Calculated properties

- GaSb-I, Va_Sb center, charge -1, atom: Ga with 3 Sb at 2.71 to 2.96 Å and 1 Ga at 2.84 Å, 2.1 Å from the defect: r²SCAN ΔSCF (remark: such values missed their lab check, which had only other elements; metastable, as the same atoms form a lower defect; one k-point can split like atoms by about 0.3 eV) initial-state part of the Ga 2p shift (relative to the perfect crystal) -0.20 eV